DFT results

GeSi [C2/m] by DFT (r2SCAN) → mean phonon frequency (Ge) 188 cm-1, mean phonon frequency (Si) 335 cm-1